DFT results

Crystal	Space group	Functional	Result
HfS5Y2	#63	r2SCAN+rVV10 shifted to the HSE06 gap	refractive index na at 589 nm 2.48; index of refraction along b at a wavelength of 589 nm 2.53; refractive index at 589 nm for light polarized along c 2.60
As2I3PSr6	#12	r2SCAN+rVV10 shifted to the HSE06 gap	RI (λ = 589 nm, ⊥ ab plane) 2.56; index of refraction along b at a wavelength of 589 nm 2.62; refractive index na at 589 nm 2.62
AgBaNaSe4Sn	#82	r2SCAN+rVV10 shifted to the HSE06 gap	n(E ⊥ c) at 589 nm 2.77; refractive index at 589 nm for light polarized along c 2.60
SiPN3	Cc	r2SCAN shifted to the HSE06 gap	refractive index at 589 nm in a direction 6° from the a axis 1.93; 589 nm index of refraction with vibration direction nearly normal to (001) 1.95; index of refraction along b at a wavelength of 589 nm 2.03
orthorhombic F6W	-	r2SCAN+rVV10 shifted to the HSE06 gap	refractive index na at 589 nm 1.66; index of refraction along b at a wavelength of 589 nm 1.65; refractive index at 589 nm for light polarized along c 1.65
BaPt4P6	C2/c	r2SCAN shifted to the HSE06 gap	principal index of refraction at λ = 589 nm with vibration direction 6° from c 4.71; index of refraction along b at a wavelength of 589 nm 4.80; index of refraction at 589 nm approximately perpendicular to the bc-plane 4.96
Ba3Br2O2	#12	r2SCAN+rVV10 shifted to the HSE06 gap	index of refraction at 589 nm approximately perpendicular to the bc-plane 1.83; index of refraction along b at a wavelength of 589 nm 1.87; principal index of refraction at λ = 589 nm with vibration direction 9° from c 1.87
AmK3O6Sr2	#12	r2SCAN shifted to the HSE06 gap	RI (λ = 589 nm, ⊥ ab plane) 1.85; refractive index na at 589 nm 1.92; index of refraction along b at a wavelength of 589 nm 1.92
C20H22N8Pd	P-1	r2SCAN+rVV10 shifted to the HSE06 gap	refractive index at 589 nm in a direction 55° from the a axis 1.57; refractive index at 589 nm in a direction 39° from the a axis 2.00; principal index of refraction at λ = 589 nm with vibration direction 35° from c 2.16
Cs2Se3U	#12	r2SCAN+rVV10 shifted to the HSE06 gap	RI (λ = 589 nm, ⊥ ab plane) 2.20; refractive index na at 589 nm 2.33; index of refraction along b at a wavelength of 589 nm 2.34
CaF8LiW	#82	r2SCAN+U shifted to the HSE06 gap	n(E ⊥ c) at 589 nm 1.58; refractive index at 589 nm for light polarized along c 1.63
Cl2HSm	#160	r2SCAN+rVV10 shifted to the HSE06 gap	n(E ⊥ c) at 589 nm 2.05; refractive index at 589 nm for light polarized along c 1.90
BaCdGa4O8	Imm2	r2SCAN shifted to the HSE06 gap	refractive index na at 589 nm 1.86; index of refraction along b at a wavelength of 589 nm 1.88; refractive index at 589 nm for light polarized along c 1.87
CsGd2O4Rb	#187	r2SCAN shifted to the HSE06 gap	n(E ⊥ c) at 589 nm 1.97; refractive index at 589 nm for light polarized along c 1.90
ZnMoN2	P63mc	r2SCAN shifted to the HSE06 gap	n(E ⊥ c) at 589 nm 4.26; refractive index at 589 nm for light polarized along c 3.58
C17H13AgClN3O4S	#2	r2SCAN+rVV10 shifted to the HSE06 gap	index of refraction at 28° to the b-axis for a wavelength of 589 nm 1.76; refractive index at 589 nm in a direction 49° from the a axis 1.89; principal index of refraction at λ = 589 nm with vibration direction 45° from c 2.12